Task: estimate the DFT (LDA) result for rutile-type TiO2 with 2 substitutional Al on the Ti sublattice and 2 interstitial Li per 8-formula-unit cell (lowest arrangement found, stress-free, space group C2, the ideal rutile cell's axes a ≤ b) (remark: the same calculation in r2SCAN+rVV10 missed its lab check; undoped rutile TiO2 comes out much too soft).
Answer: soft-mode frequency (E ∥ a) 214 1/cm, soft-mode wavenumber along b 224 1/cm, soft-mode frequency (E ∥ c) 167 1/cm, relative contribution of the soft mode to the lattice dielectric constant along a 0.39, soft-mode fraction of the ionic dielectric constant along b 0.46 and soft-mode share of the c-axis lattice permittivity 0.33

Task: estimate the DFT (PBEsol) result for TiO2 in the rutile structure with Zn on 2 of the Ti sites and vacancies on 2 of the O sites in 8 formula units (lowest arrangement found, stress-free, space group P1, the ideal rutile cell's axes a ≤ b) (remark: the same calculation in r2SCAN+rVV10 missed its lab check; the rutile cell is probably only metastable; the cell is polar, so this may be a frozen ferroelectric's response; undoped rutile TiO2 comes out much too soft).
Answer: soft-mode frequency (E ∥ a) 190 1/cm, soft-mode wavenumber along b 146 1/cm, soft-mode frequency (E ∥ c) 377 1/cm, relative contribution of the soft mode to the lattice dielectric constant along a 0.11, soft-mode fraction of the ionic dielectric constant along b 0.14 and soft-mode share of the c-axis lattice permittivity 0.12

Task: estimate the DFT (PBEsol) result for rutile-type TiO2 with 1 substitutional Al on the Ti sublattice and 1 interstitial H per 8-formula-unit cell (lowest arrangement found, stress-free, space group P1, the ideal rutile cell's axes a ≤ b) (remark: the same calculation in r2SCAN+rVV10 missed its lab check; undoped rutile TiO2 comes out much too soft).
Answer: soft-mode frequency (E ∥ a) 74 1/cm, soft-mode wavenumber along b 97 1/cm, soft-mode frequency (E ∥ c) 94 1/cm, relative contribution of the soft mode to the lattice dielectric constant along a 0.11, soft-mode fraction of the ionic dielectric constant along b 0.32 and soft-mode share of the c-axis lattice permittivity 0.65

Q: What does DFT (LDA) give for anatase TiO2 ((001) film at -1% biaxial strain, space group I41/amd, the ideal anatase cell's axes a ≤ b) (remark: the same calculation in r2SCAN+rVV10 missed its lab check; r2SCAN+rVV10 missed a lab check of how strain shifts anatase's soft mode)?
A: The soft-mode frequency (E ∥ a) is 253 1/cm, the soft-mode wavenumber along b is 253 1/cm, the soft-mode frequency (E ∥ c) is 343 1/cm, the relative contribution of the soft mode to the lattice dielectric constant along a is 0.67, the soft-mode fraction of the ionic dielectric constant along b is 0.67 and the soft-mode share of the c-axis lattice permittivity is 1.

Q: What does r2SCAN+rVV10 give for TiO2 in the rutile structure with Ti partially replaced by Dy and Ta (1 and 1, respectively, in 8 formula units) (lowest arrangement found, stress-free, space group Cm, the ideal rutile cell's axes a ≤ b) (remark: this method missed its lab check; the cell is polar, so this may be a frozen ferroelectric's response; undoped rutile TiO2 comes out much too soft)?
A: The soft-mode frequency (E ∥ a) is 15 1/cm, the soft-mode wavenumber along b is 15 1/cm, the soft-mode frequency (E ∥ c) is 87 1/cm, the relative contribution of the soft mode to the lattice dielectric constant along a is 0.42, the soft-mode fraction of the ionic dielectric constant along b is 0.42 and the soft-mode share of the c-axis lattice permittivity is 0.42.

Task: estimate the DFT (PBEsol) result for rocksalt MgO ((001) film at -2% biaxial strain, space group I4/mmm, pseudocubic axes a ≤ b) (remark: the same calculation in r2SCAN+rVV10 missed its lab check; r2SCAN+rVV10 missed a lab check of how strain shifts anatase's soft mode).
Answer: soft-mode frequency (E ∥ a) 456 1/cm, soft-mode wavenumber along b 456 1/cm, soft-mode frequency (E ∥ c) 340 1/cm, relative contribution of the soft mode to the lattice dielectric constant along a 1, soft-mode fraction of the ionic dielectric constant along b 1 and soft-mode share of the c-axis lattice permittivity 1

Q: What does DFT (LDA) give for a TiO2/GeO2 superlattice (rutile phase, (100) stacking) (2 and 2 cation planes in turn, stress-free, space group Pmn21, the ideal rutile cell's axes) (remark: the same calculation in r2SCAN+rVV10 missed its lab check; undoped rutile TiO2 comes out much too soft)?
A: The soft-mode frequency (E ∥ a) is 269 1/cm, the soft-mode wavenumber along b is 238 1/cm, the soft-mode frequency (E ∥ c) is 114 1/cm, the relative contribution of the soft mode to the lattice dielectric constant along a is 0.59, the soft-mode fraction of the ionic dielectric constant along b is 0.50 and the soft-mode share of the c-axis lattice permittivity is 0.58.

Q: What does DFT (LDA) give for anatase TiO2 with 1 Zn for Ti and 1 interstitial Zn in 8 formula units (lowest arrangement found, stress-free, space group P1, the ideal anatase cell's axes a ≤ b) (remark: the same calculation in r2SCAN+rVV10 missed its lab check; the cell is polar, so this may be a frozen ferroelectric's response)?
A: The soft-mode frequency (E ∥ a) is 95 1/cm, the soft-mode wavenumber along b is 216 1/cm, the soft-mode frequency (E ∥ c) is 360 1/cm, the relative contribution of the soft mode to the lattice dielectric constant along a is 0.10, the soft-mode fraction of the ionic dielectric constant along b is 0.13 and the soft-mode share of the c-axis lattice permittivity is 0.09.

Q: What does DFT (LDA) give for TiO2 (rutile phase, 8-f.u. supercell, 1 Ti replaced with Ge) ((101) film clamped to the lattice of MoO2, space group P1, the ideal rutile cell's axes) (remark: the same calculation in r2SCAN+rVV10 missed its lab check; the cell is polar, so this may be a frozen ferroelectric's response; r2SCAN+rVV10 missed a lab check of how strain shifts anatase's soft mode; undoped rutile TiO2 comes out much too soft)?
A: The soft-mode frequency (E ∥ a) is 47 1/cm, the soft-mode wavenumber along b is 47 1/cm, the soft-mode frequency (E ∥ c) is 75 1/cm, the relative contribution of the soft mode to the lattice dielectric constant along a is 0.11, the soft-mode fraction of the ionic dielectric constant along b is 0.16 and the soft-mode share of the c-axis lattice permittivity is 0.21.

Task: estimate the r2SCAN+rVV10 result for perovskite (CaTiO3)_8 containing 1 Ti-site Al and 1 O-site F (lowest arrangement found, stress-free, space group P1, pseudocubic axes a ≤ b ≤ c) (remark: this method missed its lab check; the cell is polar, so this may be a frozen ferroelectric's response).
Answer: soft-mode frequency (E ∥ a) 98 1/cm, soft-mode wavenumber along b 81 1/cm, soft-mode frequency (E ∥ c) 87 1/cm, relative contribution of the soft mode to the lattice dielectric constant along a 0.22, soft-mode fraction of the ionic dielectric constant along b 0.44 and soft-mode share of the c-axis lattice permittivity 0.56

Task: estimate the DFT (LDA) result for the perovskite phase of SrTiO3 ((001) film clamped to the lattice of SrIrO3, space group Ima2, pseudocubic axes a ≤ b) (remark: the same calculation in r2SCAN+rVV10 missed its lab check; the cell is polar, so this may be a frozen ferroelectric's response; its symmetry isn't settled; r2SCAN+rVV10 missed a lab check of how strain shifts anatase's soft mode; omits the quantum motion that keeps real SrTiO3 non-polar).
Answer: soft-mode frequency (E ∥ a) 7 1/cm, soft-mode wavenumber along b 7 1/cm, soft-mode frequency (E ∥ c) 60 1/cm, relative contribution of the soft mode to the lattice dielectric constant along a 0.92, soft-mode fraction of the ionic dielectric constant along b 0.92 and soft-mode share of the c-axis lattice permittivity 0.16

Task: estimate the DFT (PBEsol) result for anatase TiO2 with 1 N for O and 1 interstitial H in 16 formula units (lowest arrangement found, stress-free, space group Pm, the ideal anatase cell's axes a ≤ b) (remark: the same calculation in r2SCAN+rVV10 missed its lab check).
Answer: soft-mode frequency (E ∥ a) 232 1/cm, soft-mode wavenumber along b 233 1/cm, soft-mode frequency (E ∥ c) 324 1/cm, relative contribution of the soft mode to the lattice dielectric constant along a 0.31, soft-mode fraction of the ionic dielectric constant along b 0.62 and soft-mode share of the c-axis lattice permittivity 0.90

Task: estimate the DFT (LDA) result for the 8-formula-unit anatase TiO2 cell containing 2 Sr_Ti and 2 oxygen vacancies (V_O) (lowest arrangement found, stress-free, space group P-1, the ideal anatase cell's axes a ≤ b) (remark: the same calculation in r2SCAN+rVV10 missed its lab check; the anatase cell is probably only metastable; the anatase cell is partly reconstructed).
Answer: soft-mode frequency (E ∥ a) 445 1/cm, soft-mode wavenumber along b 576 1/cm, soft-mode frequency (E ∥ c) 235 1/cm, relative contribution of the soft mode to the lattice dielectric constant along a 0.16, soft-mode fraction of the ionic dielectric constant along b 0.14 and soft-mode share of the c-axis lattice permittivity 0.13

Task: estimate the r2SCAN+rVV10 result for perovskite YAlO3 (stress-free, space group Pnma, pseudocubic axes a ≤ b ≤ c) (remark: this method missed its lab check).
Answer: soft-mode frequency (E ∥ a) 228 1/cm, soft-mode wavenumber along b 239 1/cm, soft-mode frequency (E ∥ c) 239 1/cm, relative contribution of the soft mode to the lattice dielectric constant along a 0.65, soft-mode fraction of the ionic dielectric constant along b 0.32 and soft-mode share of the c-axis lattice permittivity 0.32

Task: estimate the DFT (LDA) result for anatase TiO2 with 1 Dy for Ti and 1 F for O in 8 formula units (lowest arrangement found, stress-free, space group Cm, the ideal anatase cell's axes a ≤ b) (remark: the same calculation in r2SCAN+rVV10 missed its lab check; the anatase cell is probably only metastable; the cell is polar, so this may be a frozen ferroelectric's response).
Answer: soft-mode frequency (E ∥ a) 270 1/cm, soft-mode wavenumber along b 50 1/cm, soft-mode frequency (E ∥ c) 355 1/cm, relative contribution of the soft mode to the lattice dielectric constant along a 0.34, soft-mode fraction of the ionic dielectric constant along b 0.19 and soft-mode share of the c-axis lattice permittivity 0.26

Task: estimate the r2SCAN+rVV10 result for an anatase TiO2 supercell of 8 formula units with 2 Ta substituting for Ti and 2 N for O (lowest arrangement found, stress-free, space group P2221, the ideal anatase cell's axes a ≤ b) (remark: this method missed its lab check).
Answer: soft-mode frequency (E ∥ a) 236 1/cm, soft-mode wavenumber along b 236 1/cm, soft-mode frequency (E ∥ c) 340 1/cm, relative contribution of the soft mode to the lattice dielectric constant along a 0.34, soft-mode fraction of the ionic dielectric constant along b 0.34 and soft-mode share of the c-axis lattice permittivity 0.69

Task: estimate the DFT (LDA) result for Ruddlesden-Popper Sr3Hf2O7 ((001) film at 0% biaxial strain, space group Cmc21, the ideal Ruddlesden-Popper cell's axes a ≤ b) (remark: the same calculation in r2SCAN+rVV10 missed its lab check; r2SCAN+rVV10 missed a lab check of how strain shifts anatase's soft mode).
Answer: soft-mode frequency (E ∥ a) 132 1/cm, soft-mode wavenumber along b 132 1/cm, soft-mode frequency (E ∥ c) 153 1/cm, relative contribution of the soft mode to the lattice dielectric constant along a 0.14, soft-mode fraction of the ionic dielectric constant along b 0.14 and soft-mode share of the c-axis lattice permittivity 0.16

Task: estimate the DFT (LDA) result for Ruddlesden-Popper Sr3Ti2O7 ((001) film clamped to the lattice of SrVO3, space group Ccce, the ideal Ruddlesden-Popper cell's axes a ≤ b) (remark: the same calculation in r2SCAN+rVV10 missed its lab check; r2SCAN+rVV10 missed a lab check of how strain shifts anatase's soft mode).
Answer: soft-mode frequency (E ∥ a) 125 1/cm, soft-mode wavenumber along b 125 1/cm, soft-mode frequency (E ∥ c) 213 1/cm, relative contribution of the soft mode to the lattice dielectric constant along a 0.10, soft-mode fraction of the ionic dielectric constant along b 0.10 and soft-mode share of the c-axis lattice permittivity 0.35

Task: estimate the DFT (LDA) result for Ruddlesden-Popper-type Sr2TiO4 in which Sr is partly replaced by La and Na (2 and 2, respectively, per 4 formula units) (lowest arrangement found, stress-free, space group Cmm2, the ideal Ruddlesden-Popper cell's axes a ≤ b) (remark: the same calculation in r2SCAN+rVV10 missed its lab check).
Answer: soft-mode frequency (E ∥ a) 135 1/cm, soft-mode wavenumber along b 135 1/cm, soft-mode frequency (E ∥ c) 238 1/cm, relative contribution of the soft mode to the lattice dielectric constant along a 0.11, soft-mode fraction of the ionic dielectric constant along b 0.11 and soft-mode share of the c-axis lattice permittivity 0.15

Q: What does DFT (PBEsol) give for a MgO/CaO superlattice (rock salt, (001) orientation) (2 and 2 cation planes in turn, stress-free, space group P4/nmm, pseudocubic axes a ≤ b) (remark: the same calculation in r2SCAN+rVV10 missed its lab check)?
A: The soft-mode frequency (E ∥ a) is 124 1/cm, the soft-mode wavenumber along b is 124 1/cm, the soft-mode frequency (E ∥ c) is 283 1/cm, the relative contribution of the soft mode to the lattice dielectric constant along a is 0.89, the soft-mode fraction of the ionic dielectric constant along b is 0.89 and the soft-mode share of the c-axis lattice permittivity is 0.34.

Task: estimate the r2SCAN+rVV10 result for perovskite BaTiO3:Mg (1 Mg_Ba per 8 f.u.) (stress-free, space group P4mm, pseudocubic axes a ≤ b ≤ c) (remark: this method missed its lab check; the cell is polar, so this may be a frozen ferroelectric's response).
Answer: soft-mode frequency (E ∥ a) 86 1/cm, soft-mode wavenumber along b 86 1/cm, soft-mode frequency (E ∥ c) 162 1/cm, relative contribution of the soft mode to the lattice dielectric constant along a 0.40, soft-mode fraction of the ionic dielectric constant along b 0.40 and soft-mode share of the c-axis lattice permittivity 0.22

Q: What does DFT (LDA) give for rutile-type TiO2 with 1 substitutional Pb on the Ti sublattice and 2 interstitial H per 8-formula-unit cell (lowest arrangement found, stress-free, space group Cm, the ideal rutile cell's axes a ≤ b) (remark: the same calculation in r2SCAN+rVV10 missed its lab check; undoped rutile TiO2 comes out much too soft)?
A: The soft-mode frequency (E ∥ a) is 213 1/cm, the soft-mode wavenumber along b is 125 1/cm, the soft-mode frequency (E ∥ c) is 189 1/cm, the relative contribution of the soft mode to the lattice dielectric constant along a is 0.40, the soft-mode fraction of the ionic dielectric constant along b is 0.11 and the soft-mode share of the c-axis lattice permittivity is 0.24.

Task: estimate the r2SCAN+rVV10 result for TiO2 (rutile) ((101) film strained 50% of the way to the lattice of SnO2, space group P1, the ideal rutile cell's axes) (remark: this method missed its lab check; its symmetry isn't settled; r2SCAN+rVV10 missed a lab check of how strain shifts anatase's soft mode; undoped rutile TiO2 comes out much too soft).
Answer: soft-mode frequency (E ∥ a) 88 1/cm, soft-mode wavenumber along b 81 1/cm, soft-mode frequency (E ∥ c) 88 1/cm, relative contribution of the soft mode to the lattice dielectric constant along a 0.58, soft-mode fraction of the ionic dielectric constant along b 0.16 and soft-mode share of the c-axis lattice permittivity 0.62

Task: estimate the DFT (PBEsol) result for the perovskite phase of BaSnO3 (stress-free, space group I4/mcm, pseudocubic axes a ≤ b ≤ c) (remark: the same calculation in r2SCAN+rVV10 missed its lab check; its symmetry isn't settled).
Answer: soft-mode frequency (E ∥ a) 124 1/cm, soft-mode wavenumber along b 124 1/cm and soft-mode frequency (E ∥ c) 127 1/cm